First-principles data

an isolated He⁰–Ne⁰ atom pair (lowest electronic state found, relative to the separate atoms) was studied in scalar-relativistic MP2 (remark: the same calculation in r2SCAN missed its lab check on noble gases' repulsion below 80 eV), where its two-body interaction energy at 2 Å separation equals 0.126 eV, its two-body interaction energy at 2.2 Å separation equals 0.047 eV and its two-body interaction energy at 2.4 Å separation equals 0.016 eV.